When NbTa3AsP3 [No. 8] is calculated with AM05 (remark: doubtful: it includes the strain energy of another functional's geometry), the ΔH_mix relative to Nb4AsP3 (Cm) and Ta4AsP3 (Cm) is 1.012 meV per atom.